First-principles data

Task: estimate the optB88-vdW result for HgMoIr2 in P4/mmm.
Answer: electronic density of states near the Fermi level (within about 0.2 eV) 0.558 states/eV per atom and average Fermi velocity 6.049 10⁵ m/s

Task: estimate the r2SCAN meta-GGA result for tetragonal NaLaRu2O6 in P4/mmm.
Answer: electronic density of states near the Fermi level (within about 0.2 eV) 0.193 states/eV per atom, spin polarization ratio near the Fermi energy -80.23 % and highest spin magnetic moment among all atomic sites 1.402 Bohr magnetons

Task: estimate the r2SCAN meta-GGA result for monoclinic Mg3Y2Co2 in C2/m (ε_biax = +4.5% in the (010) plane).
Answer: electronic density of states near the Fermi level (within about 0.2 eV) 0.737 states/eV per atom, strain energy per atom 12.80 meV per atom and direction-averaged in-plane stress σ_ip (positive for tension) 1.937 GPa

Task: estimate the HSEsol result for tetragonal MoMn2Al5 in I4/mmm (ε_[100] = -1.5%, uniaxial).
Answer: electronic density of states near the Fermi level (within about 0.2 eV) 0.310 states/eV per atom, spin polarization ratio near the Fermi energy -4.40 % and highest spin magnetic moment among all atomic sites 3.538 Bohr magnetons

Q: What does GGA-PBEsol give for rhombohedral ordered ScAs0.5Sb0.5 in R-3m (ε_biax = -0.75% in the (10-10) plane)?
A: The electronic density of states near the Fermi level (within about 0.2 eV) is 0.196 states/eV per atom, the average Fermi velocity is 6.729 10⁵ m/s, the strain energy per atom is 1.116 meV per atom and the direction-averaged in-plane stress σ_ip (positive for tension) is -1.040 GPa.

Q: What does MS0 give for rhombohedral Al4N3P in R3m?
A: The electronic density of states near the Fermi level (within about 0.2 eV) is 0.080 states/eV per atom.

Task: estimate the optB88-vdW result for rhombohedral TaMo2C2 in R-3m.
Answer: electronic density of states near the Fermi level (within about 0.2 eV) 0.490 states/eV per atom

Q: What does rSCAN give for orthorhombic ordered CaAl1.5Ga2.5 in Amm2 (under biaxial strain of +3% in the (010) plane, other dimensions fixed)?
A: The electronic density of states near the Fermi level (within about 0.2 eV) is 0.216 states/eV per atom.

Task: estimate the GGA-PBEsol result for tetragonal HfV4C4P in I4/mmm.
Answer: electronic density of states near the Fermi level (within about 0.2 eV) 0.680 states/eV per atom

Q: What does r2SCAN+rVV10 give for TiAg2Al5 in I4/mmm (on the lattice of TiCo2Al5)?
A: The electronic density of states near the Fermi level (within about 0.2 eV) is 0.356 states/eV per atom.

Q: What does rev-vdW-DF2 give for trigonal Zr2TiSe3Te3 in P3m1 (at p = 1.5 GPa)?
A: The electronic density of states near the Fermi level (within about 0.2 eV) is 0.334 states/eV per atom.

Q: What does HSE03 give for Zr4Co2NiZn in R-3m?
A: The electronic density of states near the Fermi level (within about 0.2 eV) is 0.815 states/eV per atom.